- Ag at the Σ3 (112)[1-10] symmetric tilt grain boundary in bcc W, one solute atom per 0.74 nm²: RPBE (remark: the same calculation in r2SCAN missed its lab check) segregation energy from a substitutional site in bulk W (negative if bound) (most stable site) -0.47 eV
- amorphous Ga2O3, Ga atom (neighbours O at 1.83 and 1.91 Å; H at 1.56 Å; nearest metal Ga at 2.70 Å; 1.12 Å from the defect) at an O vacancy with one H 2.1 Å away (charge 0; as H on metal; the missing O was bonded to 3 Ga; the metals nearest to the vacant site are Ga at 1.1 Å, Ga at 1.8 Å, Ga at 3.0 Å, Ga at 3.5 Å and Ga at 3.7 Å): LAK on r²SCAN geometries (remark: not checked against measurements; a learned potential made the glass; the isotropic part lacks core polarization; this form is never the stable one in HSE06) isotropic ⁶⁹Ga hyperfine coupling 33.0 MHz, principal ⁶⁹Ga hyperfine value (smallest in size) -43.0 MHz, principal ⁶⁹Ga hyperfine value (middle in size) -47.0 MHz, principal ⁶⁹Ga hyperfine value (largest in size) 190 MHz
- gas-phase reaction Zn(C2H5)2 + H2O2 → Zn(C2H5)(OOH) + C2H6: ωB97X-D3(BJ) activation entropy at 298 K and 1 bar (from separated reactants, singlet path) -163.4 J/(mol K), zero-point contribution to the activation enthalpy (from separated reactants, singlet path) -5.6 kJ/mol
- Ge-I, oxygen–phosphorus complex (O_i–P_Ge), at the measured lattice, charge +1, Cs symmetry, local vibrational mode: the 2nd highest of 4: DFT-r2SCAN isotope shift of the harmonic wavenumber (¹⁸O in place of ¹⁶O at the defect's O) -8.4 cm-1
- 4H-SiC [No. 186], chlorine–beryllium complex (Cl_C–Be_Si), 4H polytype, charge +1, on the C site with 4 Si at 1.89 Å and the Si site with 4 C at 1.89 to 1.90 Å, atom: Cl with 1 Be at 2.25 Å and 3 Si at 2.25 to 2.30 Å, part of the defect: DFT-r2SCAN Bader charge of Cl (ground state) -0.93 e
- bare TiSi2 (001) substrate (C54 phase), S atom (bonded to Si and Ti of the surface) of reacted SO2 (split into 2 × O (on Si and Ti) and S (on Si and Ti)), at a coverage of 0.64/nm²: RPBE ΔSCF on r²SCAN+rVV10 geometries (remark: not checked against measurements; the thin slab distorts; the surface is metastable, as it has a lower form; other products may be lower) core-level S 2p3/2 binding-energy shift (relative to S bonded to 2 O in gaseous SO2, after adding the adsorbate-free surface's work function) -9.98 eV
- Ir [No. 225], interstitial F at the 60° dislocation with Burgers vector b = 1/2⟨110⟩, slip vector 1/2⟨110⟩ on (111), line sense along ⟨110⟩, one defect per 8.1 Å of dislocation length: DFT-PBEsol distance of its best site from the core's centre 2.6 Å
- hexagonal GaN, tin–manganese complex (Sn_Ga–Mn_Ga), charge 0, spin 5/2, about C1 symmetry, nucleus: Ga with 4 N at 1.90 to 1.96 Å, 3.14 Å from the atom with the most spin: r²SCAN on HSE06 geometries (remark: the isotropic part lacks core polarization; in a test radical the isotropic part was over 25% off the all-electron value) isotropic ⁶⁹Ga hyperfine coupling a 9.72 MHz, axial ⁶⁹Ga hyperfine coupling b (A∥ = a + 2b) 0.56 MHz
- Ni [No. 225], unsupported (100) film with a thickness of 1.73 nm, made, at 300 K, for charge transport in the [001] direction in a slab of 10 atomic planes: r²SCAN on rescaled PBEsol geometries (remark: not checked against measurements; a lower magnetic state may have been missed) ballistic conductance per width 34.5 G₀/nm, ballistic conductance per cross-sectional area 1.54 ×10¹⁵ S/m², ratio to the bulk's ballistic conductance per area 0.915, ratio to the bulk's conductivity (at the same constant relaxation time) 0.874, share of the ballistic conductance in the majority spin channel 33 %
- dissociation of SiBr2* into SiBr* and Br* on the Si-terminated NbSi2(10-12) surface precovered with 15.6 Si atoms/nm², in-plane cell area 1.53 nm²: harmonic transition-state theory on RPBE//rev-vdW-DF2 (remark: the layer has a lower arrangement that the search missed; the surface itself rearranges; the layer is metastable) log10 of the reaction probability per collision from the gas (300 °C) 0.0
- Si migration along a Σ3 [1-10](112) symmetric tilt boundary of bcc-Mo: DFT-r2SCAN (remark: this method missed its lab check) energy of the substitutional Si above the most stable state of Si there 0.00 eV, energy of the pair of substitutional Si and a vacancy on Mo sites above the most stable state of Si there 2.52 eV, energy of the Si interstitial or interstitialcy above the most stable state of Si there 3.61 eV
- clean monoclinic WO3(001), ordered monolayer of the phosphonic acid C11H23O3P (R-PO(OH)2 → RPO3H* + H*, R = undec-10-enyl, H* on a surface anion), 2-molecule cell, 3.69 molecules/nm²: r²SCAN+rVV10 on rev-vdW-DF2 geometries (remark: this kind of calculation missed its lab check; such changes were mostly too negative; protons moved, so the layer isn't quite the equation's product) change in work function on coating (the step in the vacuum level, with no band bending) -1.77 eV
- amorphous Ga-Zn oxide (Ga:Zn = 5:1), Ga atom (bonded to 5 O at 1.86 to 2.02 Å), defect-free, quenched sample 7: r²SCAN with semicore states (remark: such values missed their lab check; a learned potential made the glass) quadrupole coupling C_Q of ⁷¹Ga 9.9 MHz
- Ga-Zn-O in the amorphous phase (Ga:Zn at. ratio 1:1), O vacancy holding one H (charge 0; as H on metal; the missing O was bonded to 1 Ga and 3 Zn; nearest metals Zn at 1.9 Å, Zn at 2.1 Å, Ga at 2.1 Å, Zn at 3.0 Å and Ga at 3.3 Å): DFT-r2SCAN (remark: not checked against measurements; a learned potential made the glass; the structure isn't a minimum in HSE06; it may ionize in a larger cell; this form is never the stable one in HSE06) standard deviation of the whole ESR pattern from In, Ga and H hyperfine splittings 10.2 mT, standard deviation of the whole ESR pattern from In, Ga and H hyperfine splittings (without the nucleus that adds most) 7.8 mT, participation ratio of the spin (as a share of a cell of about 160 atoms) 0.062
- intermediate of the proton-transfer (protolysis) reaction GeCl(NH2)3 + NH3 → Ge(NH2)4 + HCl in the gas phase, singlet electronic state, H still bonded to N and Ge newly bonded to N, no other reacting bonds present: ωB97X-D3(BJ) Ge-Cl distance (bond that the reaction breaks) 3.22 Å, Ge-Cl Mayer bond order (bond that the reaction breaks) 0.19, H-N distance (bond that the reaction breaks) 1.08 Å, H-N Mayer bond order (bond that the reaction breaks) 0.79, Ge-N distance (bond that the reaction forms) 1.96 Å, Ge-N Mayer bond order (bond that the reaction forms) 0.73
- inward diffusion of O at the Ru(10-11) surface, the most weakly bound atom of an adsorbed layer of 4.5 O atoms/nm² (3 per cell), with the others left on the surface, from its most stable site on the surface to that up to 2.15 Å deep: rev-vdW-DF2 + harmonic transition-state theory (remark: not checked against measurements) log10 of the rate constant in s⁻¹ (200 °C) -20.0, log10 of the rate constant in s⁻¹ (300 °C) -14.3, log10 of the rate constant in s⁻¹ (400 °C) -10.3
- α-cristobalite SiO2(101) surface with 4.9 NH2/nm², reaction N-H* + SiH2(NEt2)2 → N-SiH2(NEt2)* + HNEt2 (first ligand exchange), in-plane supercell area of 1.63 nm²: HSE06-D3(BJ)//r²SCAN+rVV10 (remark: r2SCAN+rVV10 missed its lab check on barriers; the surface is metastable, as it has a lower form) activation barrier (from the adsorbed state) 1.43 eV, transition-state energy (relative to the separated reactants) 0.47 eV, reverse barrier (from an intermediate) 1.51 eV, overall barrier (largest rise from any state to a later one, desorption included) 1.43 eV
- amorphous indium gallium zinc oxide with an atomic ratio of In:Ga:Zn = 2:1:1, Ga atom (bonded to 4 O; 3.54 Å from the defect) at an O vacancy with one H 3.4 Å away (charge -1; as H on metal; the missing O was bonded to 3 In and 1 Zn; the metals nearest to the vacant site are Ga at 1.6 Å, In at 1.7 Å, In at 2.4 Å, Zn at 3.0 Å and In at 3.6 Å): LAK on r²SCAN geometries (remark: such values missed their lab check; a learned potential made the glass; metals trap two of the electrons, and in HSE06 such forms are almost never as stable as charge +1) quadrupole coupling C_Q of ⁷¹Ga -11.0 MHz
- Ga-Zn-O in the amorphous phase (Ga:Zn at. ratio 2:1), O atom (bonded to 2 Ga and 1 Zn; 3.12 Å from the defect) at interstitial H (charge +1; as a hydroxyl; nearest metals Ga at 2.5 Å, Zn at 2.6 Å, Ga at 3.2 Å, Zn at 3.3 Å and Ga at 3.3 Å): HSE06 on r²SCAN geometries (remark: such values missed their lab check; a learned potential made the glass; includes a lasting rearrangement of the glass) quadrupole coupling C_Q of ¹⁷O 5.89 MHz
- hydroxyl-covered monoclinic HfO2(001) with 7.6 bridged OH groups per nm², band of the O-H stretch of hydrogen-bonded OH bonded to two Hf (the 3rd highest in wavenumber of 3 such; one mode per cell) at the reacting site before the step O-H* + (O)2HfCl2* → (O)3HfCl* + HCl (earlier: HfCl4 binds at O-H and loses Cl as HCl, then the grafted group loses Cl as HCl to another O-H; one surface proton had also moved), in-plane cell area of 1.1 nm²: DFT-PBEsol (remark: such values missed their lab check in r2SCAN+rVV10) harmonic wavenumber 2588 cm-1
- a Ga dangling bond (backed by two As and one O) near the interface of Al2O3 on cation-terminated In0.5Ga0.5As(001), 0.5 Å into the In0.5Ga0.5As from interface 1, the upper cation-terminated (001) face of In0.5Ga0.5As against Al2O3, total charge 0, reaction: Ga-H + H′2 → Ga-H′ + HH′: DFT-r2SCAN (remark: one path at one site in one model; not checked against measurements) forward barrier 1.33 eV, reverse barrier 1.32 eV, reaction energy (final less initial state) 0.02 eV
- gaseous PH(NMe2), name: (dimethylamido)hydridophosphorus: G0W0@ωB97X-D3(BJ)//ωB97X-D3(BJ) (remark: not checked against measurements) binding energy of occupied level 7 (counted from the highest, with levels of like energy grouped) 13.8 eV, binding energy of occupied level 8 (counted from the highest, with levels of like energy grouped) 14.4 eV, binding energy of occupied level 9 (counted from the highest, with levels of like energy grouped) 15.6 eV, binding energy of occupied level 10 (counted from the highest, with levels of like energy grouped) 16.1 eV, binding energy of occupied level 11 (counted from the highest, with levels of like energy grouped) 16.1 eV, binding energy of occupied level 12 (counted from the highest, with levels of like energy grouped) 18.5 eV
- cobalt silicide (CoSi2) [No. 225], F at a vacancy trap on the Si sublattice: PBEsol on rescaled r²SCAN geometries (remark: not checked against measurements) log10 of the vacancies per host atom needed to trap half of the F (100 °C) -15.2, log10 of the vacancies per host atom needed to trap half of the F (400 °C) -8.2, log10 of the vacancies per host atom needed to trap half of the F (800 °C) -4.9
- the reaction CHCHCHCHCCHCH* → CHCHCCHCHCHC* + H* on Ni/Si-terminated NiSi(010) (axes b < a < c): r²SCAN+rVV10//rev-vdW-DF2 (remark: the same calculation in rev-vdW-DF2 missed its lab check) activation barrier from the adsorbed reactant 1.18 eV